* NiPt6Co2 [Fmmm, no. 69]: EAM (force field) lowest q = 0 optical phonon frequency ν_opt (minus sign if imaginary) 84.76 cm^-1
* Ni3CuCa8 [Pm, no. 6]: DFT (PBEsol) mean density of states in a window of roughly ±0.4 eV centred on EF 0.766 states/eV per atom, E_mix (ref. Ca2Ni and Ca2Cu, both Pnma) -0.942 meV/atom
* AlInCu2S4 [I-42m, no. 121], (100)-oriented surface, 13.5 Å film: DFT (r2SCAN) computed minimum direct band gap 0.909 eV
* GaNb5Sb2 [C2/c, no. 15], neutral Sb-on-Ga antisite, 32-atom cell, from the pure elements: DFT (PBEsol) formation energy E_f 0.9 eV
* Ca2InGa3Al4 [P-4m2], neutral Al-on-Ga antisite (4-fold site), 40-atom cell: r2SCAN+D3(BJ) mean density of states in a window of roughly ±0.4 eV centred on EF 0.251 states/eV per atom
* Ag2Ta2Se5S [Cm]: PET-OMAD-S (machine-learned potential) highest Γ-point phonon frequency of the simulation cell 325.0 cm^-1, E_mix (ref. AgTaS3 and AgTaSe3, both Cmcm) 6.418 meV/atom
* L12-ordered Pt3Cr, substitutional In on the Cr site, 1 in 8: DFT (r2SCAN) unit-cell parameter a 3.912 angstrom, ⟨dNN⟩ (dopant site, 12-fold coordination) 2.816 angstrom, change in average atomic volume 1.363 %
* tetragonal strontium hafnate, substitutional Ti on the Sr site, 1 in 8: vdW-DF-C09 net spin magnetisation per cell 2 Bohr magnetons, highest spin magnetic moment among all atomic sites 1.750 Bohr magnetons
* marcasite-type NiSe2 [Pnnm], (001) surface, 5.4 Å film: hybrid DFT (HSE06) (remark: doubtful: it includes the strain energy of another functional's geometry) surface energy per unit area 0.3 J m⁻²
* Mg9Si5 [P63/m, no. 176], substitutional Co on the Mg site (4-fold site), 1 in 18: PBEsol+DMFT largest lasting magnetic moment of any d shell in the paramagnetic regime 0.347 Bohr magnetons, largest equal-time local magnetic moment of any d shell 1.391 Bohr magnetons
* HfCrFeAl [F-43m]: r2SCAN-L highest spin magnetic moment among all atomic sites 3.004 Bohr magnetons
* Co4ScMgB4 [P4/mmm, no. 123], neutral Sc monovacancy, 40-atom cell: optB88-vdW mean density of states in a window of roughly ±0.4 eV centred on EF 0.392 states/eV per atom